Calculated properties

Compound & System & Functional & Remark & Average dynamical charge of La, Born (transverse) [e] & Average dynamical charge of Hf, Born (transverse) [e] & Average dynamical charge of V, Born (transverse) [e] & Average dynamical charge of O, Born (transverse) [e] \\
\hline
cation-codoped polar orthorhombic HfO2 containing La (6.25% of cation sites) and V (6.25% of cation sites) & unstressed, disorder represented by a single Hf28La2V2O64 quasirandom cell & r2SCAN+rVV10 & - & 4.36 & 5.23 & 5.40 & -2.59 \\
(La, V)-codoped t-HfO2 (P42/nmc) with dopants on 3.12% and 3.12% of cation sites, respectively & unstressed, disorder represented by a single Hf30LaVO64 quasirandom cell & r2SCAN+rVV10 & the tetragonal cell is distorted, and is tetragonal only on average & 4.26 & 5.26 & 4.74 & -2.61 \\